Calculated properties

Formula, Space group, System, Method, Remark, Result
the reaction CH3CH(CH3)OH* → CH3C(CH3)OH* + H* on Mo(110) precovered with 5.3 Br per nm², -, 1.12 nm² cell, harmonic transition-state theory on RPBE//rev-vdW-DF2, "the layer rearranges into a higher form than its reference, and a lower one may exist; may be too fast, as any rise to the separated fragments isn't counted", "common logarithm of the reaction probability per surface collision from the gas phase at 300 °C, layer blocking not included -21.2"
the reaction Ru(Me-amd)2(CO)2* → Ru(CH3NC(CH3)NCH2)(Me-amd)(CO)2* + H* on Ru(10-15) precovered with 1.8 Me-amd per nm², -, "1.69 nm² cell, Me-amd: N,N'-dimethylacetamidinate", harmonic transition-state theory on optB88-vdW//rev-vdW-DF2, "the same calculation in rev-vdW-DF2 missed its lab check on clean surfaces' barriers; may be too fast, as any rise to the separated fragments isn't counted", "log10(kf/s⁻¹) at 200 °C 6.2; log10(kf/s⁻¹) at 300 °C 7.5; log10(kf/s⁻¹) at 400 °C 8.4; common logarithm of the reaction probability per surface collision from the gas phase at 300 °C, layer blocking not included 0.0"
"one Ti atom on free-standing monolayer 1H-MoS2 with one S vacancy in the upper face, at 2% biaxial tension", -, -, HSE06+rVV10 on r2SCAN+rVV10 geometries, not checked against measurements; assumes that the spin changes freely, "penetration barrier from above, relative to the landing site 3.49 eV; bottom-to-top penetration barrier (Eb) from the as-landed adsorbed state 1.89 eV"
pristine (001) facet of monoclinic-phase ZrO2, -, "ordered monolayer of the sulfonic acid C4H10O3S (R-SO3H → RSO3* + H*, R = butyl, H* on a surface anion)", r2SCAN+rVV10 on rev-vdW-DF2 geometries, "this kind of calculation missed its lab check; at one density or more, includes a rearrangement of the surface", grafting density that minimizes the energy per molecule (candidates 2.48 and 3.73) 2.48 molecules/nm²
"Si(100)-(2×1), with one Cl on each dimer atom", -, "etch step Cl(g) → Cl (on its neighbour Si), with the surface's C-Si (the named bond) parted (the first reaction of Cl• near the C-Si dimer bond of (*Si)2(*SiCl)CCl; C in place of the reacting Si atom), 1.18 nm² cell", HSE06-D3(BJ)//r2SCAN+rVV10, not checked against measurements; its electronic state is in doubt; without the halogen atom's spin-orbit coupling, energy of the product relative to the separated reactants -2.30 eV
hydrogen-covered (11-20) surface of 4H-SiC, -, "reaction CH4(g) + H* → CH3* + H2(g) (exchange with a surface group; the two bonds swap partners) at a surface Si atom, in-plane supercell area of 1.07 nm²", HSE06-D3(BJ)//r2SCAN+rVV10 with a ωB97M-V cluster correction, not checked against measurements, "ΔE_ads of the pre-reaction complex (negative when bound) -0.15 eV; reaction energy from separated reactants to separated products 0.28 eV; net energy change for adsorption plus surface reaction, starting from separated reactants and excluding product desorption 0.22 eV; volatile by-product desorption energy 0.06 eV"
HfZrO4, Pc, "Ga on Hf's site next to interstitial H, polar orthorhombic phase, Hf and Zr in alternate (001) planes, charge -1, spin 1/2, about C1 symmetry, nucleus: Zr with 7 O at 2.03 to 2.28 Å, 3.28 Å from the atom with the most spin", r2SCAN on HSE06 geometries, this charge is never the stable one, quadrupolar coupling constant of ⁹¹Zr -22.8 MHz; site spin magnetisation (Voronoi-cell integration) 0.004 electrons
interstitial O atom in the vicinity of the a-La2O3/a-SiO2 interface, -, "4.8 Å into the amorphous SiO2 from interface 2, bonded to 1 O + 1 Si at charge 0, bonded to 2 Si at charge -2, Fermi level at the VBM of amorphous La2O3, against O2 molecules", DFT-r2SCAN, one site in one model; includes a wider rearrangement of the stack; the defect moves or rebonds away from this site; not converged with the cell's size; its depth differs with its charge; not checked against measurements, E^f (q = -2) 1.19 eV
orthorhombic (Pca2_1) Hf0.5Zr0.5O2(001) ferroelectric capacitor with Cr(110) electrodes at zero bias, -, "8 cation planes thick, ordered alloy, bcc Cr strained to fit the film, abrupt single-domain model, polarization counted from cubic fluorite, polarized from bottom to top, with one O moved from the film's outermost layer into the electrode at the bottom interface, one per 79 Å², neutral cell, planes counted from the interface that the polarization points away from", r2SCAN+rVV10, not checked against measurements; the electrode is strained by up to 5.4%, mean QTAIM charge of the cations in cation plane 7 2.67 e; mean QTAIM charge of the cations in cation plane 8 2.27 e
clean nickel (111) surface, -, "ordered monolayer of the thiol C6H6S (R-SH → RS* + ½ H2, R = phenyl), areal density 3.85 nm⁻², 2-molecule supercell", BEEF-vdW on rev-vdW-DF2 geometries, "this kind of calculation missed its lab check; such changes were mostly too negative; a ring has leant over, and binds through its carbons", work function change upon coating -1.52 eV
clean Si(001)-(2×1), -, "reaction PH3(g) → PH2* + H* (dissociative adsorption) at neighbouring atoms of two dimers in one row (bare Ge and bare Ge), A = 2.36 nm² per surface cell", transition-state theory on rev-vdW-DF2//r2SCAN+rVV10, "r2SCAN+rVV10 missed its lab check on barriers; a state with two lone dangling bonds may have a lower, spin-polarized form", log10 of the reaction rate per free site in s⁻¹ from the gas at 1 Torr and 400 °C 4.0; log10 of the reaction rate per free site in s⁻¹ from the gas at 1 Torr and 600 °C 3.6; log10 of the reaction rate per free site in s⁻¹ from the gas at 1 Torr and 800 °C 3.5; log10 of the reaction rate per free site in s⁻¹ from the gas at 1 Torr and 1000 °C 3.4
bare Au(111), -, "ordered monolayer of the amine C4H11N (R-NH2 → RNH2*, R = butyl)", optB88-vdW on rev-vdW-DF2 geometries, "not checked against measurements; without the herringbone reconstruction; a small difference, which magnifies errors; at one density or more, not every molecule is bonded to the surface", "ΔE per added molecule (3.92 → 4.58 molecules/nm², ΔE < 0 favorable) 0.1 eV; ΔE per added molecule (4.58 → 5.49 molecules/nm², ΔE < 0 favorable) -1.8 eV"
reaction Mo(CO)6* → Mo(CO)5* + CO* on Si-terminated tetragonal MoSi2(112) precovered with 3.6 N(CH3)2 per nm², -, in-plane cell area 1.65 nm², optB88-vdW//rev-vdW-DF2, the same calculation in rev-vdW-DF2 missed its lab check on clean surfaces' barriers; it binds differently on the clean surface, ΔETS relative to the clean surface (gas-phase reference for both) 1.06 eV
the reaction RuF5* → RuF4* + F* on Ru/Si-terminated CsCl-type RuSi(110) precovered with 10.3 F per nm², -, 0.97 nm² cell, rev-vdW-DF2, "this method missed its lab check on clean surfaces' barriers; the layer has a lower arrangement that the search missed; the surface itself rearranges; counts from the reactant's rearranged layer; the top may be too high, as its layer is in a higher form than the reactant's; the search may have missed a lower arrangement of the layer; may include a further rebuilding of the surface; the layer is metastable; no saddle was found on the path", "coverage-induced shift of the proposed path's energy maximum (vs. clean surface, gas-phase reference) -0.11 eV"
gaseous GaF2Br, -, name: bromodifluorogallium, binary-encounter-Bethe (BEB) theory on G0W0 levels//ωB97X-D3(BJ), this method missed its lab check, peak electron-impact TICS 8.52 Å²
planar-constrained hexagonal h-GaN with 16.7% of the cations replaced by Mg and 16.7% by Si, -, "εxx = εyy = +2% referred to the wurtzite phase's (0001) plane, one SQS realization, Ga32Mg8Si8N48", DFT-r2SCAN, not checked against measurements, film energy relative to the wurtzite-type film 434.2 meV per formula unit